Relaxed structures from a DFT study of Zn on Si's site next to interstitial H in Si (Fd-3m)

They can include metastable forms and reference structures, such as a clean host or a free molecule. Learned potentials proposed many of the starting structures, and made any amorphous part.

A periodic cell (HSi255Zn, net moment 1 μB), relaxed in HSE06:
257
Lattice="-10.8781 10.8781 10.8781 10.8781 -10.8781 10.8781 10.8781 10.8781 -10.8781" pbc="T T T"
Si 9.52 9.52 -9.519
Si 10.894 8.173 -8.16
Si 8.16 10.879 -8.16
Si 9.543 6.822 -6.8
Si 6.801 9.519 -6.801
Si 8.165 8.163 -5.442
Si 4.113 4.106 -4.054
Si 14.959 4.081 -4.079
Si 6.804 6.804 -4.081
Si 12.239 6.795 -4.083
Si 9.52 9.521 -4.082
Si 6.788 12.24 -4.093
Si 4.081 14.957 -4.08
Si 16.318 2.722 -2.719
Si 8.159 5.437 -2.723
Si 13.598 5.44 -2.72
Si 2.724 5.456 -2.704
Si 5.439 8.16 -2.723
Si 10.878 8.154 -2.726
Si 2.719 10.878 -2.72
Si 8.14 10.877 -2.741
Si 5.438 13.597 -2.721
Si 2.722 16.314 -2.719
Si 4.084 1.358 -1.358
Si 14.959 1.361 -1.362
Si 20.396 1.358 -1.358
Si 1.366 4.075 -1.365
Si 6.804 4.079 -1.356
Si 12.239 4.077 -1.365
Si 9.518 6.796 -1.364
Si 1.359 9.518 -1.359
Si 6.794 9.519 -1.365
Si 12.236 9.515 -1.37
Si 4.079 12.238 -1.361
Si 9.486 12.242 -1.393
Si 1.362 14.956 -1.362
Si 9.543 1.36 -1.338
Si 4.085 6.811 -1.349
Si 4.081 17.655 -1.339
Si 10.826 10.867 -0.056
Si 0.001 0 0.001
Si 10.894 0 0.013
Si 16.318 0.002 -0.002
Si 2.722 2.717 0
Si 8.165 2.718 0.003
Si 13.599 2.72 -0.002
Si 0.003 5.438 -0.004
Si 5.439 5.436 0
Si 10.878 5.434 -0.006
Si 2.719 8.166 0.006
Si 8.149 8.152 -0.008
Si -0.003 10.878 0.001
Si 5.438 10.879 -0.002
Si 2.719 13.596 0
Si 8.156 13.597 -0.002
Si 0.006 16.32 -0.003
Si 5.44 16.303 0.014
Si 9.505 9.51 1.35
Si 4.082 -1.36 1.359
Si 9.52 -1.359 1.36
Si 14.96 -1.359 1.358
Si 1.361 1.36 1.359
Si 6.801 1.359 1.359
Si 12.248 1.361 1.366
Si 17.679 1.36 1.358
Si -1.358 4.081 1.358
Si 4.078 4.079 1.359
Si 9.52 4.078 1.361
Si 14.96 4.079 1.356
Si 1.359 6.8 1.359
Si 6.794 6.795 1.359
Si 12.236 6.79 1.355
Si -1.369 9.527 1.367
Si 4.08 9.523 1.363
Si 1.359 12.238 1.359
Si 6.797 12.238 1.358
Si 4.078 14.949 1.367
Si -1.353 14.964 1.356
Si 1.364 17.678 1.36
Si 5.44 -2.72 2.72
Si 10.879 -2.717 2.718
Si 2.725 0.003 2.718
Si 8.16 0 2.719
Si 13.603 0 2.721
Si 0.001 2.72 2.718
Si 5.435 2.714 2.717
Si 10.881 2.718 2.72
Si 16.319 2.721 2.716
Si -2.717 5.442 2.719
Si 2.719 5.44 2.718
Si 8.14 5.419 2.717
Si 13.599 5.436 2.717
Si 10.826 8.104 2.707
Si -0.003 8.161 2.718
Si 5.438 8.158 2.719
Si 2.718 10.881 2.721
Si 8.154 10.874 2.714
Si -0.001 13.598 2.718
Si 5.44 13.595 2.723
Si 2.72 16.316 2.721
Si -2.683 16.352 2.717
Si 4.081 -4.08 4.079
Si 9.518 -4.076 4.076
Si 14.962 -4.076 4.076
Si 1.37 -1.352 4.079
Si 6.8 -1.36 4.078
Si 12.239 -1.359 4.078
Si -1.359 1.361 4.077
Si 4.081 1.357 4.079
Si 9.519 1.359 4.079
Si 14.959 1.361 4.075
Si -4.077 4.08 4.075
Si 1.365 4.076 4.078
Si 6.788 4.067 4.08
Si 12.239 4.078 4.079
Si -1.35 6.792 4.08
Si 4.079 6.799 4.078
Si 9.486 6.767 4.082
Si 14.957 6.793 4.08
Si 12.162 9.437 4.079
Si -4.07 9.518 4.109
Si 1.359 9.519 4.078
Si 6.797 9.518 4.078
Si -1.361 12.241 4.081
Si 4.079 12.24 4.08
Si 9.513 12.234 4.074
Si -4.041 14.995 4.051
Si 1.359 14.957 4.078
Si 5.44 -5.437 5.44
Si 2.721 -2.72 5.438
Si 8.159 -2.718 5.44
Si 13.6 -2.718 5.435
Si 0.003 0.002 5.436
Si 5.441 -0.002 5.439
Si 10.879 0 5.438
Si 16.313 -0.001 5.432
Si -2.72 2.72 5.435
Si 2.724 2.718 5.438
Si 8.158 2.717 5.438
Si 13.602 2.72 5.436
Si -5.435 5.437 5.44
Si 0.007 5.434 5.437
Si 5.438 5.439 5.437
Si 10.876 5.434 5.438
Si -2.705 8.148 5.442
Si 2.719 8.16 5.436
Si 8.156 8.158 5.437
Si 13.599 8.15 5.441
Si -0.001 10.878 5.438
Si 5.44 10.883 5.435
Si 10.872 10.873 5.43
Si -2.732 13.594 5.434
Si 2.719 13.6 5.44
Si -5.42 16.325 5.426
Si 0 16.315 5.437
Si -5.398 10.81 5.554
Si 6.801 -4.079 6.8
Si 12.244 -4.083 6.793
Si 4.082 -1.362 6.797
Si 9.52 -1.36 6.799
Si 14.956 -1.359 6.797
Si 1.361 1.361 6.796
Si 6.801 1.357 6.798
Si 12.243 1.36 6.794
Si -1.359 4.079 6.794
Si 4.081 4.08 6.797
Si 9.519 4.076 6.797
Si -4.075 6.795 6.801
Si 1.362 6.798 6.796
Si 6.798 6.8 6.797
Si 12.237 6.794 6.799
Si -6.793 9.474 6.839
Si -1.353 9.516 6.804
Si 4.078 9.527 6.789
Si 9.517 9.518 6.8
Si -4.041 12.211 6.835
Si 1.359 12.238 6.797
Si 6.799 12.24 6.798
Si -1.366 14.952 6.792
Si 5.44 8.174 8.143
Si 8.164 -5.44 8.156
Si 5.442 -2.716 8.162
Si 10.881 -2.722 8.156
Si 2.721 -0.001 8.154
Si 8.161 0.001 8.161
Si -0.002 2.72 8.152
Si 5.443 2.722 8.156
Si 10.885 2.719 8.152
Si -2.717 5.435 8.159
Si 2.722 5.441 8.154
Si 8.161 5.441 8.154
Si -5.438 8.125 8.187
Si 0.006 8.157 8.16
Si 10.88 8.159 8.158
Si -8.15 10.866 8.167
Si -2.683 10.877 8.192
Si 2.72 10.881 8.156
Si 8.158 10.88 8.157
Si -5.42 13.586 8.165
Si 0 13.597 8.155
Si 6.801 -6.796 9.518
Si 4.08 -4.078 9.518
Si 9.52 -4.079 9.518
Si 6.798 -1.353 9.525
Si 4.079 1.362 9.511
Si 9.528 1.362 9.51
Si -4.08 4.078 9.519
Si 1.359 4.081 9.512
Si 6.803 4.083 9.513
Si -1.358 6.798 9.517
Si 4.081 6.821 9.495
Si 9.52 6.799 9.516
Si -9.518 9.516 9.522
Si -4.075 9.514 9.52
Si 1.364 9.52 9.518
Si 6.8 9.521 9.515
Si 5.44 5.469 10.843
Si 8.159 -8.156 10.878
Si 5.442 -5.434 10.88
Si 2.72 -2.717 10.879
Si 8.159 -2.715 10.881
Si 5.447 0.025 10.883
Si 2.721 2.723 10.868
Si 8.173 2.724 10.866
Si 0.002 5.44 10.877
Si -8.155 8.156 10.88
Si -2.717 8.156 10.881
Si 2.723 8.162 10.874
Si 8.161 8.163 10.874
Si -5.434 10.875 10.878
Si 6.798 -4.072 12.243
Si 4.104 -1.363 12.233
Si 1.284 1.361 12.155
Si 6.808 1.391 12.236
Si -1.361 4.081 12.236
Si 4.085 4.121 12.192
Si -4.079 6.797 12.239
Si 1.36 6.804 12.234
Si 6.804 6.802 12.232
Si 2.501 -0.15 13.446
Si 5.48 2.836 13.529
Si 5.447 -2.713 13.621
Si 8.143 0.011 13.608
Si -0.006 2.712 13.591
Si -2.72 5.439 13.598
Si 2.729 5.449 13.585
Si 5.444 8.16 13.593
H 3.008 0.848 14.443
Si 1.37 4.079 14.937
Si -4.079 4.08 14.958
Zn 4.429 1.561 15.157
Si -2.72 2.719 16.315
Si 0.001 5.44 16.31
Si 2.674 2.81 16.406
Si 1.37 1.34 17.675
Si -1.352 4.074 17.67
Si 0.001 2.714 19.036

A periodic cell (HSi255Zn, charge -1), relaxed in HSE06:
257
Lattice="-10.8781 10.8781 10.8781 10.8781 -10.8781 10.8781 10.8781 10.8781 -10.8781" pbc="T T T"
Si 9.519 9.519 -9.52
Si 10.886 8.166 -8.16
Si 8.159 10.876 -8.159
Si 9.53 6.812 -6.8
Si 6.796 14.955 -6.797
Si 5.44 5.442 -5.433
Si 10.878 5.44 -5.441
Si 8.16 8.161 -5.438
Si 8.156 13.597 -5.44
Si 4.073 4.104 -4.055
Si 9.52 4.08 -4.078
Si 6.799 6.802 -4.077
Si 12.237 6.797 -4.082
Si 4.078 9.517 -4.079
Si 9.517 9.519 -4.079
Si 6.787 12.236 -4.089
Si 4.077 14.957 -4.077
Si 5.441 2.722 -2.722
Si 10.878 2.718 -2.718
Si 8.16 5.441 -2.717
Si 13.594 5.406 -2.75
Si 2.721 5.458 -2.701
Si 5.44 8.162 -2.716
Si 10.88 8.159 -2.719
Si 2.719 10.878 -2.719
Si 8.143 10.881 -2.734
Si 5.437 13.598 -2.721
Si 2.714 16.307 -2.709
Si 6.799 4.078 -1.36
Si 12.235 4.077 -1.358
Si 17.682 4.069 -1.366
Si 14.963 6.748 -1.408
Si 9.519 6.801 -1.357
Si 1.359 9.518 -1.36
Si 6.801 9.52 -1.358
Si 4.08 12.237 -1.359
Si 9.502 12.231 -1.38
Si 1.359 14.95 -1.352
Si 9.527 1.358 -1.349
Si 4.079 6.811 -1.348
Si 13.595 8.085 -0.071
Si 5.437 0.002 -0.004
Si 10.884 -0.001 0.007
Si 16.306 -0.001 0.011
Si 2.721 2.72 -0.004
Si 8.159 2.72 0.001
Si 13.597 2.718 -0.001
Si 0.001 5.437 0
Si 5.441 5.441 0.001
Si 10.879 5.441 0.005
Si 16.324 5.425 -0.007
Si 2.72 8.166 0.007
Si 8.165 8.165 0.006
Si 5.442 10.88 0.001
Si 2.719 13.593 0.004
Si -0.002 16.315 0.001
Si 4.076 -1.357 1.357
Si 9.517 -1.361 1.36
Si 14.949 -1.362 1.367
Si 1.366 1.354 1.356
Si 6.797 1.359 1.358
Si 12.239 1.36 1.364
Si 17.677 1.358 1.36
Si -1.342 4.059 1.358
Si 4.079 4.079 1.358
Si 9.515 4.079 1.362
Si 14.958 4.076 1.359
Si 1.36 6.799 1.36
Si 6.801 6.799 1.359
Si 12.234 6.803 1.369
Si -1.36 9.518 1.36
Si 4.082 9.521 1.362
Si 9.531 9.522 1.362
Si 1.358 12.236 1.36
Si 6.804 12.238 1.36
Si -1.362 14.96 1.362
Si 4.08 14.957 1.359
Si 1.36 17.678 1.358
Si 5.431 -2.712 2.719
Si 16.315 -2.722 2.721
Si 2.722 0 2.719
Si 8.158 0 2.719
Si 13.592 -0.001 2.724
Si 0.012 2.707 2.72
Si 5.434 2.715 2.719
Si 10.877 2.721 2.721
Si 16.317 2.718 2.719
Si -2.69 5.407 2.722
Si 2.72 5.439 2.719
Si 8.147 5.429 2.724
Si 13.599 5.438 2.718
Si -0.001 8.158 2.719
Si 5.442 8.159 2.72
Si 10.873 8.16 2.745
Si -2.72 10.877 2.721
Si 2.72 10.878 2.717
Si 8.167 10.88 2.72
Si -0.003 13.597 2.719
Si 5.442 13.598 2.718
Si -2.704 16.337 2.723
Si 2.719 16.317 2.718
Si 4.078 -4.079 4.078
Si 1.363 -1.355 4.08
Si 6.799 -1.36 4.079
Si 12.234 -1.362 4.082
Si 17.675 -1.361 4.078
Si -1.36 1.358 4.079
Si 4.078 1.358 4.08
Si 9.516 1.36 4.08
Si 14.952 1.36 4.077
Si 1.362 4.078 4.079
Si 6.79 4.072 4.08
Si 12.236 4.082 4.08
Si -1.358 6.797 4.08
Si 4.08 6.8 4.078
Si 9.508 6.787 4.07
Si 14.947 6.803 4.082
Si -4.082 9.523 4.082
Si 1.358 9.523 4.075
Si 6.805 9.518 4.078
Si 12.19 9.505 4.126
Si -1.362 12.24 4.081
Si 4.082 12.232 4.073
Si -4.057 14.985 4.078
Si 1.359 14.956 4.076
Si 2.719 -2.72 5.439
Si 8.162 -2.721 5.436
Si 13.597 -2.722 5.439
Si 0 0 5.441
Si 5.439 0 5.44
Si 10.876 0 5.44
Si 16.31 -0.001 5.433
Si 2.72 2.719 5.441
Si 8.156 2.719 5.441
Si 13.595 2.721 5.439
Si 0.001 5.44 5.438
Si 5.437 5.437 5.44
Si 10.876 5.442 5.44
Si 16.311 5.442 5.438
Si -2.721 8.159 5.437
Si 2.72 8.166 5.43
Si 8.161 8.156 5.441
Si 13.572 8.16 5.444
Si -0.003 10.878 5.439
Si 5.442 10.875 5.436
Si -2.721 13.602 5.442
Si 2.718 13.585 5.427
Si 5.439 16.315 5.437
Si -5.423 10.898 5.455
Si 10.847 10.853 5.469
Si 6.802 -4.081 6.796
Si 12.237 -4.083 6.797
Si 4.078 -1.36 6.798
Si 9.517 -1.36 6.799
Si 1.357 1.362 6.8
Si 6.795 1.361 6.802
Si 12.236 1.36 6.8
Si -1.361 4.08 6.797
Si 4.077 4.082 6.801
Si 9.518 4.08 6.799
Si -4.083 6.801 6.798
Si 1.36 6.812 6.786
Si 6.798 6.799 6.798
Si 12.246 6.787 6.808
Si -1.361 9.519 6.8
Si 4.08 9.519 6.797
Si 9.488 9.523 6.828
Si -4.06 12.231 6.815
Si 1.359 12.236 6.798
Si 6.802 12.236 6.795
Si 4.08 14.937 6.78
Si 2.715 5.458 8.142
Si 8.162 -5.444 8.154
Si 5.441 -2.722 8.154
Si 10.88 -2.721 8.155
Si 2.717 -0.001 8.158
Si 8.159 -0.001 8.158
Si -0.004 2.724 8.159
Si 5.433 2.719 8.164
Si 10.875 2.719 8.161
Si -2.722 5.441 8.156
Si 8.156 5.438 8.16
Si -5.446 8.165 8.152
Si -0.001 8.161 8.156
Si 5.437 8.158 8.16
Si 10.876 8.156 8.156
Si -2.706 10.881 8.173
Si 2.719 10.876 8.158
Si 8.136 10.876 8.18
Si 5.44 13.59 8.153
Si 12.237 -6.798 9.516
Si 9.52 -4.081 9.514
Si 1.356 -1.355 9.52
Si 6.797 -1.355 9.52
Si 4.055 1.375 9.523
Si 9.514 1.361 9.521
Si -4.08 4.078 9.518
Si 1.36 4.106 9.495
Si 6.795 4.08 9.522
Si -6.799 6.799 9.515
Si -1.363 6.802 9.517
Si 4.079 6.799 9.518
Si 9.518 6.799 9.519
Si -4.081 9.519 9.515
Si 1.36 9.517 9.519
Si 6.783 9.519 9.533
Si -6.8 12.238 9.512
Si 4.078 12.236 9.518
Si 8.164 -8.166 10.876
Si 8.162 -2.722 10.876
Si -0.016 0.02 10.862
Si 5.444 0.029 10.872
Si 10.877 -0.001 10.877
Si -2.718 2.722 10.875
Si 2.688 2.75 10.861
Si 8.152 2.719 10.883
Si -5.441 5.441 10.876
Si -0.007 5.442 10.876
Si 5.432 5.436 10.884
Si -8.16 8.159 10.874
Si -2.724 8.162 10.876
Si 2.717 8.156 10.879
Si 8.156 8.158 10.879
Si -10.876 10.875 10.874
Si 4.229 -1.561 12.086
Si 6.846 -4.129 12.232
Si 1.312 1.41 12.175
Si -1.385 4.104 12.244
Si 4.075 4.071 12.241
Si -4.092 6.811 12.237
Si 1.358 6.795 12.238
Si 6.798 6.799 12.238
Si 6.793 1.375 12.261
H 3.228 -1.077 13.083
Si 5.508 -2.791 13.599
Si -0.019 2.738 13.564
Si 5.455 2.75 13.628
Si 2.717 5.434 13.599
Si -2.738 5.458 13.595
Si -0.001 8.156 13.597
Zn 2.481 0.294 13.837
Si -1.344 1.359 14.953
Si 4.142 1.411 15.005
Si -4.078 4.08 14.957
Si 1.364 4.06 14.952
Si -1.358 6.795 14.957
Si 4.078 6.795 14.958
Si -2.712 2.714 16.309
Si 2.752 2.738 16.335
Si 0.008 5.429 16.308
Si 4.076 -1.356 17.663
Si 1.363 1.359 17.66
Si -1.356 4.075 17.672
Si 2.718 0.002 19.028
Si 0.008 2.714 19.029
Si 1.361 -1.36 20.39
Si -1.357 1.358 20.392

A periodic cell (HSi255Zn, net moment 1 μB), relaxed in DD-r2SCAN (8.5% exact exchange):
257
Lattice="-10.8755 10.8755 10.8755 10.8755 -10.8755 10.8755 10.8755 10.8755 -10.8755" pbc="T T T"
Si 9.516 9.518 -9.515
Si 10.889 8.17 -8.157
Si 8.156 10.876 -8.157
Si 9.537 6.819 -6.797
Si 6.797 9.517 -6.798
Si 5.454 5.446 -5.446
Si 10.873 5.436 -5.438
Si 8.161 8.161 -5.439
Si 4.106 4.104 -4.052
Si 14.953 4.078 -4.078
Si 6.801 6.803 -4.078
Si 12.234 6.793 -4.081
Si 9.516 9.519 -4.08
Si 6.785 12.237 -4.089
Si 4.078 14.954 -4.077
Si 5.454 2.71 -2.711
Si 10.873 2.718 -2.72
Si 16.313 2.721 -2.718
Si 8.156 5.436 -2.721
Si 13.593 5.437 -2.72
Si 2.721 5.456 -2.701
Si 5.436 8.159 -2.721
Si 10.873 8.152 -2.724
Si 2.717 10.876 -2.718
Si 8.137 10.874 -2.738
Si 5.436 13.594 -2.718
Si 2.719 16.311 -2.716
Si 4.082 1.358 -1.357
Si 14.953 1.36 -1.36
Si 20.39 1.357 -1.357
Si 1.364 4.074 -1.363
Si 6.801 4.078 -1.354
Si 12.234 4.075 -1.363
Si 9.514 6.795 -1.362
Si 14.953 6.795 -1.362
Si 1.357 9.517 -1.357
Si 6.791 9.517 -1.362
Si 12.231 9.513 -1.368
Si 4.076 12.235 -1.359
Si 9.484 12.239 -1.39
Si 1.36 14.953 -1.36
Si 6.795 14.953 -1.357
Si 1.359 20.39 -1.354
Si 9.537 1.36 -1.338
Si 4.082 6.81 -1.347
Si 4.078 17.653 -1.339
Si 10.824 10.865 -0.052
Si -0.001 0 0.002
Si 5.441 -0.003 0.002
Si 10.889 0 0.014
Si 16.313 0.001 -0.001
Si 2.72 2.716 0.001
Si 8.161 2.718 0.005
Si 13.594 2.719 -0.001
Si 0.001 5.437 -0.001
Si 5.436 5.436 0.002
Si 10.873 5.432 -0.005
Si 2.716 8.164 0.008
Si 8.146 8.15 -0.006
Si 13.592 8.153 -0.003
Si 5.435 10.876 0
Si 2.717 13.593 0.002
Si 8.153 13.594 0
Si 0.003 16.315 -0.001
Si 5.437 16.3 0.014
Si 4.08 -1.36 1.361
Si 9.516 -1.359 1.361
Si 14.955 -1.359 1.359
Si 1.359 1.36 1.36
Si 6.797 1.359 1.36
Si 12.242 1.36 1.367
Si 17.673 1.359 1.359
Si -1.359 4.079 1.359
Si 4.075 4.078 1.361
Si 9.516 4.076 1.363
Si 14.954 4.078 1.357
Si 1.357 6.799 1.36
Si 6.791 6.794 1.361
Si 12.231 6.788 1.356
Si 4.077 9.521 1.365
Si 9.502 9.508 1.351
Si 1.356 12.235 1.361
Si 6.794 12.235 1.359
Si 4.076 14.946 1.368
Si -1.356 14.96 1.358
Si 1.361 17.674 1.362
Si 5.437 -2.72 2.72
Si 10.875 -2.717 2.719
Si 16.316 -2.717 2.716
Si 2.722 0.003 2.719
Si 8.156 0 2.72
Si 13.597 0 2.722
Si 0 2.719 2.719
Si 5.432 2.713 2.718
Si 10.876 2.718 2.721
Si 16.314 2.72 2.717
Si -2.719 5.441 2.72
Si 2.717 5.439 2.72
Si 8.137 5.419 2.718
Si 13.594 5.434 2.718
Si 10.824 8.104 2.709
Si -0.005 8.16 2.719
Si 5.435 8.156 2.72
Si 2.716 10.878 2.722
Si 8.151 10.872 2.715
Si -0.003 13.595 2.719
Si 5.437 13.591 2.724
Si -2.687 16.347 2.718
Si 2.718 16.312 2.721
Si 4.078 -4.079 4.079
Si 9.515 -4.076 4.076
Si 14.957 -4.076 4.077
Si 1.367 -1.352 4.079
Si 6.797 -1.36 4.078
Si 12.234 -1.359 4.079
Si -1.36 1.36 4.078
Si 4.078 1.357 4.079
Si 9.515 1.359 4.079
Si 14.954 1.36 4.076
Si -4.079 4.079 4.076
Si 1.362 4.076 4.078
Si 6.785 4.067 4.08
Si 12.234 4.077 4.079
Si -1.353 6.792 4.081
Si 4.076 6.798 4.079
Si 9.484 6.766 4.082
Si 14.951 6.791 4.08
Si 12.162 9.438 4.08
Si -4.075 9.518 4.107
Si 1.356 9.517 4.079
Si 6.794 9.516 4.079
Si -1.363 12.238 4.082
Si 4.076 12.237 4.081
Si 9.51 12.231 4.075
Si -4.045 14.989 4.053
Si 1.357 14.953 4.078
Si 5.437 -5.437 5.44
Si 2.719 -2.72 5.438
Si 8.156 -2.718 5.44
Si 13.595 -2.718 5.435
Si 0.001 0.002 5.437
Si 5.438 -0.002 5.439
Si 10.875 0 5.439
Si 16.307 -0.001 5.432
Si -2.721 2.719 5.435
Si 2.721 2.718 5.438
Si 8.155 2.716 5.438
Si 13.596 2.719 5.437
Si -5.436 5.436 5.44
Si 0.004 5.434 5.438
Si 5.436 5.438 5.437
Si 10.872 5.433 5.439
Si -2.71 8.148 5.442
Si 13.596 8.15 5.441
Si 2.717 8.158 5.437
Si 8.153 8.156 5.438
Si -0.003 10.876 5.438
Si 5.437 10.88 5.435
Si 10.87 10.873 5.431
Si -2.732 13.592 5.435
Si 2.716 13.596 5.439
Si 8.155 13.593 5.437
Si -5.405 10.82 5.545
Si 6.798 -4.078 6.799
Si 12.24 -4.082 6.793
Si 4.079 -1.362 6.797
Si 9.516 -1.36 6.798
Si 14.951 -1.359 6.797
Si 1.359 1.36 6.796
Si 6.797 1.357 6.798
Si 12.237 1.359 6.795
Si -1.361 4.078 6.795
Si 4.078 4.079 6.797
Si 9.515 4.075 6.797
Si -4.077 6.794 6.801
Si 1.36 6.797 6.796
Si 6.795 6.799 6.797
Si 12.233 6.793 6.798
Si -6.791 9.477 6.835
Si -1.356 9.515 6.803
Si 4.076 9.524 6.79
Si 9.515 9.516 6.799
Si -4.045 12.21 6.833
Si 1.357 12.235 6.797
Si 6.796 12.236 6.798
Si -1.366 14.949 6.792
Si 5.437 8.17 8.144
Si 8.16 -5.439 8.156
Si 5.438 -2.716 8.161
Si 10.876 -2.72 8.156
Si 2.718 -0.001 8.153
Si 8.157 0.001 8.16
Si -0.003 2.719 8.152
Si 5.44 2.721 8.155
Si 10.879 2.719 8.153
Si -2.718 5.434 8.159
Si 2.719 5.44 8.154
Si 8.157 5.44 8.154
Si -5.44 8.126 8.185
Si 0.003 8.155 8.159
Si 10.876 8.157 8.157
Si -8.15 10.865 8.165
Si -2.687 10.875 8.19
Si 2.718 10.878 8.156
Si 8.155 10.877 8.156
Si 6.798 -6.795 9.516
Si 9.516 -4.078 9.517
Si 6.795 -1.354 9.523
Si 4.076 1.361 9.51
Si 9.522 1.362 9.511
Si 1.357 4.079 9.512
Si 6.799 4.082 9.513
Si -1.359 6.796 9.517
Si 4.078 6.818 9.496
Si 9.516 6.798 9.516
Si -4.076 9.511 9.519
Si 1.361 9.518 9.518
Si 6.796 9.519 9.514
Si 5.436 5.466 10.845
Si 8.156 -8.154 10.877
Si 5.438 -5.434 10.878
Si 8.155 -2.715 10.88
Si 5.442 0.023 10.882
Si 10.87 0 10.879
Si 2.72 2.722 10.869
Si 8.166 2.723 10.868
Si 0.001 5.438 10.876
Si -8.155 8.154 10.879
Si -2.718 8.154 10.88
Si 2.721 8.16 10.873
Si 8.157 8.161 10.873
Si 6.795 -4.072 12.241
Si 4.099 -1.37 12.224
Si 9.505 -1.351 12.243
Si 1.286 1.361 12.157
Si 6.801 1.388 12.238
Si -1.361 4.08 12.235
Si 4.084 4.116 12.196
Si -4.079 6.795 12.238
Si 1.359 6.802 12.233
Si 6.8 6.8 12.23
Si 2.505 -0.155 13.44
Si 5.47 2.825 13.539
Si 5.442 -2.713 13.618
Si 8.139 0.011 13.606
Si -0.005 2.712 13.592
Si -2.72 5.437 13.596
Si 2.726 5.446 13.584
H 3.059 0.825 14.419
Si 1.372 4.075 14.939
Si -4.079 4.079 14.956
Zn 4.417 1.575 15.17
Si 0 5.438 16.308
Si 2.685 2.8 16.395
Si 1.372 1.344 17.67
Si -1.353 4.073 17.668
Si 0 2.713 19.032
